Simulation summary

c-[C(CH2CH3)(O)CHCHCHCH]* → CH3CH2C(O)CHCHCHCH* on Rh(111) / harmonic transition-state theory on r2SCAN+rVV10//rev-vdW-DF2 (remark: the same calculation in rev-vdW-DF2 missed its lab check on barriers; the slab's lower magnetic state isn't used) / log10(kf/s⁻¹) at 200 °C: 7.1 / log10(kf/s⁻¹) at 300 °C: 8.2 / log10(kf/s⁻¹) at 400 °C: 9.0 / lg(k_rev/s⁻¹) at 300 °C: 2.4
Ir(CH2CHCH2)(CO)* → Ir(CO)* + CH2CHCH2* on Ir(211) / harmonic transition-state theory on RPBE//rev-vdW-DF2 / log10(kf/s⁻¹) at 200 °C: 11.1 / log10(kf/s⁻¹) at 300 °C: 11.3 / log10(kf/s⁻¹) at 400 °C: 11.5 / log10 of the reverse reaction rate per site in s⁻¹ at unit coverages and 300 °C: 6.8
the reaction cyclo[CCCHCHCH]* → CHCHCHCC* on Mo/N-terminated β-Mo2N(001) / harmonic transition-state theory on rev-vdW-DF2 (remark: this method missed its lab check on barriers) / log10(kf/s⁻¹) at 200 °C: 0.4 / log10(kf/s⁻¹) at 300 °C: 2.7 / log10(kf/s⁻¹) at 400 °C: 4.3 / lg(k_rev/s⁻¹) at 300 °C: 2.1
the reaction SiBr2Cl2* → SiBrCl2* + Br* on Si-terminated TaSi2(10-12) / harmonic transition-state theory on RPBE//rev-vdW-DF2 (remark: the reactant is unbound in this method, so this means little) / log10(kf/s⁻¹) at 200 °C: 6.2 / log10(kf/s⁻¹) at 300 °C: 7.3 / log10(kf/s⁻¹) at 400 °C: 8.1
cleavage of hydrogen from surface-bound CH2CHC, with CHCHC and H both staying adsorbed, on Al3Ta(110) terminated by aluminum / harmonic transition-state theory on RPBE//rev-vdW-DF2 / log10(kf/s⁻¹) at 200 °C: 1.9 / log10(kf/s⁻¹) at 300 °C: 3.8 / log10(kf/s⁻¹) at 400 °C: 5.2 / log10 of the reverse reaction rate per site in s⁻¹ at unit coverages and 300 °C: 5.4
Mo(OH)(ads) → MoO(ads) + H(ads) on the Mo(111) surface / harmonic transition-state theory on rev-vdW-DF2 (remark: this method missed its lab check on barriers) / log10(kf/s⁻¹) at 200 °C: 4.0 / log10(kf/s⁻¹) at 300 °C: 5.6 / log10(kf/s⁻¹) at 400 °C: 6.7 / log10 of the reverse reaction rate per site in s⁻¹ at unit coverages and 300 °C: 0.4
splitting of surface-bound CH2NH2 into surface-bound CH2NH and one hydrogen adatom on the silicon/titanium-terminated (131) face of C54 TiSi2 (a-axis shortest, c-axis longest) / harmonic transition-state theory on RPBE//rev-vdW-DF2 / log10(kf/s⁻¹) at 200 °C: 3.9 / log10(kf/s⁻¹) at 300 °C: 5.5 / log10(kf/s⁻¹) at 400 °C: 6.6 / log10 of the reverse reaction rate per site in s⁻¹ at unit coverages and 300 °C: 5.3
the reaction Ta(NH)F2* → TaF2* + NH* on N-terminated ε-TaN(10-11) / harmonic transition-state theory on r2SCAN+rVV10//rev-vdW-DF2 (remark: the same calculation in rev-vdW-DF2 missed its lab check on barriers; the saddle has no imaginary mode on a rigid slab) / log10(kf/s⁻¹) at 200 °C: 4.7 / log10(kf/s⁻¹) at 300 °C: 6.0 / log10(kf/s⁻¹) at 400 °C: 7.0 / log10 of the reverse reaction rate per site in s⁻¹ at unit coverages and 300 °C: 7.6
the reaction cyclo[C(C(C)(CH3))CHCHC(C)CHCH]* → cyclo[C(C(C)(CH3))CHCC(C)CHCH]* + H* on Ru(10-11) / harmonic transition-state theory on r2SCAN+rVV10//rev-vdW-DF2 (remark: the same calculation in rev-vdW-DF2 missed its lab check on barriers) / log10(kf/s⁻¹) at 200 °C: 6.9 / log10(kf/s⁻¹) at 300 °C: 8.0 / log10(kf/s⁻¹) at 400 °C: 8.8 / log10 of the reverse reaction rate per site in s⁻¹ at unit coverages and 300 °C: 7.0
the reaction Rh(CH3CH(CH2)CH3)(CO)2* → Rh(CO)2* + CH3CH(CH2)CH3* on Al/Rh-terminated RhAl(110) / harmonic transition-state theory on rev-vdW-DF2 (remark: this method missed its lab check on barriers) / log10(kf/s⁻¹) at 200 °C: 7.9 / log10(kf/s⁻¹) at 300 °C: 8.8 / log10(kf/s⁻¹) at 400 °C: 9.4 / log10 of the reverse reaction rate per site in s⁻¹ at unit coverages and 300 °C: 5.6
reaction AlH(iPr-amd)* → Al(iPr-amd)* + H* on Al-terminated θ-CuAl2(001), iPr-amd: N,N'-diisopropylacetamidinate / harmonic transition-state theory on r2SCAN+rVV10//rev-vdW-DF2 (remark: the same calculation in rev-vdW-DF2 missed its lab check on barriers) / log10(kf/s⁻¹) at 200 °C: 8.5 / log10(kf/s⁻¹) at 300 °C: 9.7 / log10(kf/s⁻¹) at 400 °C: 10.6 / log10 of the reverse reaction rate per site in s⁻¹ at unit coverages and 300 °C: 11.1
Ti(C2H4)I3* → TiI3* + C2H4* on the Al-terminated γ-TiAl (110) surface / harmonic transition-state theory on optB88-vdW//rev-vdW-DF2 (remark: the same calculation in rev-vdW-DF2 missed its lab check on barriers) / log10(kf/s⁻¹) at 200 °C: 8.6 / log10(kf/s⁻¹) at 300 °C: 9.4 / log10(kf/s⁻¹) at 400 °C: 9.9 / log10 of the reverse reaction rate per site in s⁻¹ at unit coverages and 300 °C: 12.5
bond-breaking step that turns adsorbed CH3CCHC into adsorbed CH2CCHC plus hydrogen adatom on Co/Si-terminated CoSi2(110) / harmonic transition-state theory on optB88-vdW//rev-vdW-DF2 (remark: the same calculation in rev-vdW-DF2 missed its lab check on barriers) / log10(kf/s⁻¹) at 200 °C: 7.1 / log10(kf/s⁻¹) at 300 °C: 8.0 / log10(kf/s⁻¹) at 400 °C: 8.7 / log10 of the reverse reaction rate per site in s⁻¹ at unit coverages and 300 °C: 10.4
Ir(CH2CHCH2)3(ads) → Ir(CH2CHCH2)2(CH2CHCH)(ads) + H(ads) on Si-terminated IrSi(011) (axes b < a < c) / harmonic transition-state theory on rev-vdW-DF2 (remark: this method missed its lab check on barriers) / log10(kf/s⁻¹) at 200 °C: 3.8 / log10(kf/s⁻¹) at 300 °C: 5.4 / log10(kf/s⁻¹) at 400 °C: 6.6 / log10 of the reverse reaction rate per site in s⁻¹ at unit coverages and 300 °C: -4.7 / log10 of the fraction of gas-phase collisions with the surface that lead to reaction at 300 °C: 0.0
the reaction Pt(CH3)3(Cp)* + H* → Pt(CH3)2(Cp)* + CH4* on Si-terminated PtSi(011) (axes b < a < c) / harmonic transition-state theory on optB88-vdW//rev-vdW-DF2 (remark: the same calculation in rev-vdW-DF2 missed its lab check on barriers) / log10 of the forward rate coefficient in s⁻¹ per surface site at 200 °C, for unit coverages of the reactants: 2.4 / log10 of the forward rate coefficient in s⁻¹ per surface site at 300 °C, for unit coverages of the reactants: 4.1 / log10 of the forward rate coefficient in s⁻¹ per surface site at 400 °C, for unit coverages of the reactants: 5.3 / log10 of the reverse reaction rate per site in s⁻¹ at unit coverages and 300 °C: -13.3
elementary step CH3CH2OH* + Cl* → CH3CH2O* + HCl* on Co(0001) / harmonic transition-state theory on r2SCAN+rVV10//rev-vdW-DF2 (remark: the same calculation in rev-vdW-DF2 missed its lab check on barriers) / log10 of the forward rate coefficient in s⁻¹ per surface site at 200 °C, for unit coverages of the reactants: 2.0 / log10 of the forward rate coefficient in s⁻¹ per surface site at 300 °C, for unit coverages of the reactants: 3.9 / log10 of the forward rate coefficient in s⁻¹ per surface site at 400 °C, for unit coverages of the reactants: 5.2 / log10 of the reverse reaction rate per site in s⁻¹ at unit coverages and 300 °C: 10.8
CCCC* → 2 C2* on the Ru/Si-terminated (110) surface of CsCl-type RuSi / harmonic transition-state theory on rev-vdW-DF2 (remark: this method missed its lab check on barriers; the surface itself rearranges) / log10(kf/s⁻¹) at 200 °C: 0.8 / log10(kf/s⁻¹) at 300 °C: 3.0 / log10(kf/s⁻¹) at 400 °C: 4.5
decomposition of adsorbed CCN to adsorbed CN and adsorbed atomic carbon on Al/Ir-terminated IrAl(110) / harmonic transition-state theory on r2SCAN+rVV10//rev-vdW-DF2 (remark: the same calculation in rev-vdW-DF2 missed its lab check on barriers; the surface itself rearranges) / log10(kf/s⁻¹) at 200 °C: -1.3 / log10(kf/s⁻¹) at 300 °C: 1.2 / log10(kf/s⁻¹) at 400 °C: 2.9 / log10 of the reverse reaction rate per site in s⁻¹ at unit coverages and 300 °C: -0.2
bond-breaking step that turns adsorbed AlClF2 into adsorbed AlClF plus fluorine adatom on Al/Ni-terminated NiAl(110) / harmonic transition-state theory on rev-vdW-DF2 (remark: this method missed its lab check on barriers) / log10(kf/s⁻¹) at 200 °C: 5.2 / log10(kf/s⁻¹) at 300 °C: 6.6 / log10(kf/s⁻¹) at 400 °C: 7.6 / log10 of the reverse reaction rate per site in s⁻¹ at unit coverages and 300 °C: 11.5 / log10 of the fraction of gas-phase collisions with the surface that lead to reaction at 300 °C: 0.0
AlHCl(ads) → AlH(ads) + Cl(ads) on the W(110) surface / harmonic transition-state theory on r2SCAN+rVV10//rev-vdW-DF2 (remark: the same calculation in rev-vdW-DF2 missed its lab check on barriers) / log10(kf/s⁻¹) at 200 °C: 6.0 / log10(kf/s⁻¹) at 300 °C: 7.1 / log10(kf/s⁻¹) at 400 °C: 7.8 / log10 of the reverse reaction rate per site in s⁻¹ at unit coverages and 300 °C: 7.6
the reaction CH3CCH* → CH3CC* + H* on Si-terminated MnP-type RhSi(011) (axes b < a < c) / harmonic transition-state theory on rev-vdW-DF2 (remark: this method missed its lab check on barriers) / log10(kf/s⁻¹) at 200 °C: 2.0 / log10(kf/s⁻¹) at 300 °C: 4.0 / log10(kf/s⁻¹) at 400 °C: 5.4 / log10 of the reverse reaction rate per site in s⁻¹ at unit coverages and 300 °C: 8.2 / log10 of the fraction of gas-phase collisions with the surface that lead to reaction at 300 °C: 0.0
bond-breaking step that turns adsorbed CHNH into adsorbed CNH plus hydrogen adatom on N/Ti-terminated TiN(100) / harmonic transition-state theory on RPBE//rev-vdW-DF2 / log10(kf/s⁻¹) at 200 °C: -3.3 / log10(kf/s⁻¹) at 300 °C: -0.5 / log10(kf/s⁻¹) at 400 °C: 1.5 / log10 of the reverse reaction rate per site in s⁻¹ at unit coverages and 300 °C: 10.3
reaction SiF2I* → SiFI* + F* on Si-terminated ZrSi2(021) (axes c < a < b) / harmonic transition-state theory on optB88-vdW//rev-vdW-DF2 (remark: the same calculation in rev-vdW-DF2 missed its lab check on barriers) / log10(kf/s⁻¹) at 200 °C: 2.4 / log10(kf/s⁻¹) at 300 °C: 4.2 / log10(kf/s⁻¹) at 400 °C: 5.4 / log10 of the reverse reaction rate per site in s⁻¹ at unit coverages and 300 °C: 3.3